Calculated properties

According to ωB97M-V//r2SCAN+rVV10, the reaction O-H* + AlCl3 → O-AlCl2* + HCl (first ligand exchange) on amorphous SiO2 with 4.1 OH per nm² (1.45 nm² cell) (remark: not checked against measurements; one patch of a glass that a learned potential made) has an E_ads before reaction (negative = bound) of -1.83 eV, a ΔE_rxn from the separated reactants to the separated products of -0.94 eV, a reaction energy for the lowest-energy site found, between separated reactants and separated products of -1.35 eV, a reaction energy from separated reactants to adsorbed products, before desorption of -1.22 eV and an energy cost of desorbing the gaseous product from the surface of 0.27 eV.
At the HSE06-D3(BJ)//r2SCAN+rVV10 level, the etch step (*Ge)2(*SiH)GeH + H2O(g) → (*Ge)2(*SiH)Ge(OH) + H2(g) (H2O replacing H) on (100)-(2×1) Si0.5Ge0.5 with one H on each dimer atom (1.22 nm² cell) (remark: not checked against measurements; one random arrangement of the alloy) shows an E_ads before reaction (negative = bound) of -0.24 eV, a ΔE_rxn (separated reactants → separated products) of 0.13 eV, a reaction energy from the separated reactants to the adsorbed products, before desorption of 0.03 eV and a desorption energy of the gaseous reaction product of 0.10 eV.
At the rev-vdW-DF2//r2SCAN+rVV10 level, the reaction Si2H6(g) → Si2H5* + H* (dissociative adsorption; Si2H5 goes to the Ge rest atom and H to the Ge adatom) at an adatom and the nearest rest atom (bare Ge and bare Ge) on clean Ge(111)-2x2, adatom model (1.66 nm² cell) (remark: not checked against measurements) shows an E_ads before reaction (negative = bound) of -0.36 eV and a reaction energy from separated reactants to product of -0.72 eV.
According to HSE06-D3(BJ)//r2SCAN+rVV10, the etch step (*Si)2(*SiH)SiH + NH3(g) → (*Si)2SiH(NH2) + *SiH2 (NH3 breaking the Si-Si dimer bond) on H-terminated Si(100)-(2×1), one H per dimer atom (1.18 nm² cell) (remark: not checked against measurements) has an E_ads before reaction (negative = bound) of -0.21 eV and a reaction energy relative to the separated reactants of -0.31 eV.
According to rev-vdW-DF2//r2SCAN+rVV10, the reaction NH3(g) + H* → NH2* + H2(g) (exchange with a surface group; the two bonds swap partners) at a surface C atom on H-saturated 4H-SiC(000-1) (0.98 nm² cell) (remark: not checked against measurements) has an E_ads before reaction (negative = bound) of -0.13 eV, a ΔE_rxn from the separated reactants to the separated products of 1.09 eV, a reaction energy from separated reactants to adsorbed products, before desorption of 1.04 eV and an energy cost of desorbing the gaseous product from the surface of 0.05 eV.
According to ωB97M-V//r2SCAN+rVV10, the reaction N-H* + Zr(NMe2)4 → N-Zr(NMe2)3* + HNMe2 (first ligand exchange) on β-Si3N4(0001) with 6.0 surface NH2 and 6.0 surface NH species per square nanometre (1.50 nm² cell) (remark: not checked against measurements) has an E_ads before reaction (negative = bound) of -0.98 eV, a ΔE_rxn from the separated reactants to the separated products of -0.80 eV, a reaction energy from separated reactants to adsorbed products, before desorption of -0.91 eV and an energy cost of desorbing the gaseous product from the surface of 0.11 eV.
At the HSE06-D3(BJ)//r2SCAN+rVV10 level, the etch step PF3(g) → F (on 1 Al) + PF2 (on 1 Al and 1 N) (PF3 breaking its P-F bond) on clean AlN(10-10) surface (0.93 nm² cell) (remark: not checked against measurements) shows an adsorption energy E_ads before reaction (negative = exothermic) of -0.98 eV and a product energy relative to the separated reactants of -3.65 eV.